First-principles data

- K1 S2 Y1 (space group R$\bar{3}$m, rhombohedral), temperature: 300: Boltzmann equation in PET-MAD, on a structure that the potential relaxed and DFT didn't average phonon thermal conductivity at 300 K from Boltzmann transport with an ML potential 5.52 W/(m K), maximum directional lattice thermal conductivity κ$_{lat}$ at T = 300 K (BTE with MLIP force constants) 6.50 W/(m K), MLIP-BTE phonon thermal conductivity at 300 K, minimised over all directions 3.57 W/(m K), lattice thermal conductivity anisotropy ratio κ$_{max}$/κ$_{min}$ at 300 K (BTE, machine-learned potential) 1.82, mean lattice contribution to the thermal conductivity at 300 K with all elements monoisotopic (Boltzmann equation, machine-learnt potential) 5.57 W/(m K), mean ratio of phonon linewidth to phonon frequency at 300 K from the Boltzmann equation with MLIP force constants 1.3 %
- La1 O8 Tl1 W2 (space group I$\bar{4}$, tetragonal), temperature: 300: Boltzmann equation in PET-MAD, on a structure that the potential relaxed and DFT didn't average phonon thermal conductivity at 300 K from Boltzmann transport with an ML potential 1.68 W/(m K), maximum directional lattice thermal conductivity κ$_{lat}$ at T = 300 K (BTE with MLIP force constants) 1.80 W/(m K), MLIP-BTE phonon thermal conductivity at 300 K, minimised over all directions 1.44 W/(m K), lattice thermal conductivity anisotropy ratio κ$_{max}$/κ$_{min}$ at 300 K (BTE, machine-learned potential) 1.25, mean lattice contribution to the thermal conductivity at 300 K with all elements monoisotopic (Boltzmann equation, machine-learnt potential) 1.69 W/(m K), mean ratio of phonon linewidth to phonon frequency at 300 K from the Boltzmann equation with MLIP force constants 3.6 %
- Cu1 O2 Rh1 (space group R$\bar{3}$m, rhombohedral), temperature: 300: Boltzmann equation in PET-MAD, on a structure that the potential relaxed and DFT didn't average phonon thermal conductivity at 300 K from Boltzmann transport with an ML potential 49.92 W/(m K), maximum directional lattice thermal conductivity κ$_{lat}$ at T = 300 K (BTE with MLIP force constants) 50.93 W/(m K), MLIP-BTE phonon thermal conductivity at 300 K, minimised over all directions 49.42 W/(m K), lattice thermal conductivity anisotropy ratio κ$_{max}$/κ$_{min}$ at 300 K (BTE, machine-learned potential) 1.03, mean lattice contribution to the thermal conductivity at 300 K with all elements monoisotopic (Boltzmann equation, machine-learnt potential) 51.03 W/(m K), mean ratio of phonon linewidth to phonon frequency at 300 K from the Boltzmann equation with MLIP force constants 3.8 %
- RhAsS (space group Pca21), temperature: 300: Boltzmann equation in PET-MAD, on a structure that the potential relaxed and DFT didn't average phonon thermal conductivity at 300 K from Boltzmann transport with an ML potential 32.31 W/(m K), maximum directional lattice thermal conductivity κ$_{lat}$ at T = 300 K (BTE with MLIP force constants) 35.07 W/(m K), MLIP-BTE phonon thermal conductivity at 300 K, minimised over all directions 29.45 W/(m K), lattice thermal conductivity anisotropy ratio κ$_{max}$/κ$_{min}$ at 300 K (BTE, machine-learned potential) 1.19, mean lattice contribution to the thermal conductivity at 300 K with all elements monoisotopic (Boltzmann equation, machine-learnt potential) 32.39 W/(m K), mean ratio of phonon linewidth to phonon frequency at 300 K from the Boltzmann equation with MLIP force constants 0.3 %